Computed values

Task: estimate the r2SCAN+rVV10 result for melt-quenched amorphous (ZrO2)0.695(TiO2)0.235(Ta2O5)0.07 (remark: a learned potential made the glass; this method failed its lab check; its conductivities tend to be low).
Answer: kAF (T = 300 K) 1.02 W/mK and thermal diffusivity α at 300 K 0.403 mm²/s

Q: What does r2SCAN+rVV10 give for melt-quenched amorphous Si67C33 (2.352 g/cm3) (remark: a learned potential made the glass; this method failed its lab check; its conductivities tend to be low)?
A: The kAF (T = 300 K) is 0.764 W/mK and the thermal diffusivity α at 300 K is 0.431 mm²/s.

Task: estimate the r2SCAN+rVV10 result for melt-quenched amorphous Si0.69Mg0.23B0.08O1.603N0.084 (remark: a learned potential made the glass; this method failed its lab check; its conductivities tend to be low).
Answer: kAF (T = 300 K) 0.925 W/mK and thermal diffusivity α at 300 K 0.488 mm²/s

Task: estimate the r2SCAN+rVV10 result for melt-quenched amorphous (ZrO2)0.75(Ta2O5)0.25 (remark: a learned potential made the glass; this method failed its lab check; its conductivities tend to be low).
Answer: kAF (T = 300 K) 0.889 W/mK and thermal diffusivity α at 300 K 0.362 mm²/s

Task: estimate the r2SCAN+rVV10 result for melt-quenched amorphous (La2O3)0.399(HfO2)0.601 (remark: a learned potential made the glass; this method failed its lab check; its conductivities tend to be low).
Answer: kAF (T = 300 K) 0.752 W/mK and thermal diffusivity α at 300 K 0.333 mm²/s

Task: estimate the r2SCAN+rVV10 result for melt-quenched amorphous (SiO2)0.91(SrO)0.09 (remark: a learned potential made the glass; this method failed its lab check; its conductivities tend to be low).
Answer: kAF (T = 300 K) 0.845 W/mK and thermal diffusivity α at 300 K 0.496 mm²/s

Q: What does r2SCAN+rVV10 give for melt-quenched amorphous (Al2O3)0.279(HfO2)0.529(La2O3)0.191 (remark: a learned potential made the glass; this method failed its lab check; its conductivities tend to be low)?
A: The kAF (T = 300 K) is 0.759 W/mK and the thermal diffusivity α at 300 K is 0.327 mm²/s.

Task: estimate the r2SCAN+rVV10 result for melt-quenched amorphous Hf0.7La0.23Y0.07O0.868N0.655 (remark: a learned potential made the glass; this method failed its lab check; its conductivities tend to be low).
Answer: kAF (T = 300 K) 0.743 W/mK and thermal diffusivity α at 300 K 0.330 mm²/s

Q: What does r2SCAN+rVV10 give for melt-quenched amorphous (SiO2)0.35(ZrO2)0.15(TeO2)0.5 (remark: a learned potential made the glass; this method failed its lab check; its conductivities tend to be low)?
A: The kAF (T = 300 K) is 0.558 W/mK and the thermal diffusivity α at 300 K is 0.284 mm²/s.

Q: What does r2SCAN+rVV10 give for amorphous Al52Lu21Hf18Si9 oxide (remark: a learned potential made the glass; this method failed its lab check; its conductivities tend to be low)?
A: The kAF (T = 300 K) is 0.839 W/mK and the thermal diffusivity α at 300 K is 0.354 mm²/s.

Task: estimate the r2SCAN+rVV10 result for amorphous Ti89Nb11 oxide (remark: a learned potential made the glass; this method failed its lab check; its conductivities tend to be low).
Answer: kAF (T = 300 K) 1.14 W/mK and thermal diffusivity α at 300 K 0.440 mm²/s

Q: What does r2SCAN+rVV10 give for melt-quenched amorphous (La2O3)0.22(GeO2)0.11(TeO2)0.671 (remark: a learned potential made the glass; this method failed its lab check; its conductivities tend to be low)?
A: The kAF (T = 300 K) is 0.482 W/mK and the thermal diffusivity α at 300 K is 0.243 mm²/s.